Simulation summary

We ran Boltzmann equation in r²SCAN+U on MoMgCa2O6 (P2_1/c, no. 14) (temperature: 300) and found that its mean lattice thermal conductivity in r2SCAN+U at 300 K is 4.81 W/(m K), its lattice thermal conductivity in its worst direction at 300 K by the Boltzmann equation in r2SCAN+U is 4.48 W/(m K), its ratio of the best direction's lattice thermal conductivity to the worst's at 300 K by the Boltzmann equation in r2SCAN+U is 1.17, its mean width of the phonons, as a share of their frequency, in r2SCAN+U at 300 K is 2.3 % and its share of the lattice thermal conductivity that is tunnelling between modes at 300 K by the Boltzmann equation in r2SCAN+U is 12 %. We ran Boltzmann equation in r²SCAN+U on AlCoNd2O6 (R-3, no. 148) (temperature: 300) and found that its mean lattice thermal conductivity in r2SCAN+U at 300 K is 4.85 W/(m K), its lattice thermal conductivity in its worst direction at 300 K by the Boltzmann equation in r2SCAN+U is 4.21 W/(m K), its ratio of the best direction's lattice thermal conductivity to the worst's at 300 K by the Boltzmann equation in r2SCAN+U is 1.45, its mean width of the phonons, as a share of their frequency, in r2SCAN+U at 300 K is 2.6 % and its share of the lattice thermal conductivity that is tunnelling between modes at 300 K by the Boltzmann equation in r2SCAN+U is 8 %. We ran Boltzmann equation in r²SCAN+U on AlCoSm2O6 (R-3, no. 148) (temperature: 300) and found that its mean lattice thermal conductivity in r2SCAN+U at 300 K is 4.14 W/(m K), its lattice thermal conductivity in its worst direction at 300 K by the Boltzmann equation in r2SCAN+U is 3.78 W/(m K), its ratio of the best direction's lattice thermal conductivity to the worst's at 300 K by the Boltzmann equation in r2SCAN+U is 1.29, its mean width of the phonons, as a share of their frequency, in r2SCAN+U at 300 K is 3.0 % and its share of the lattice thermal conductivity that is tunnelling between modes at 300 K by the Boltzmann equation in r2SCAN+U is 9 %. When WO2 (P63/mmc) (temperature: 300) is calculated with Boltzmann equation in r²SCAN+U+rVV10, the mean lattice thermal conductivity in r2SCAN+U at 300 K is 171.3 W/(m K).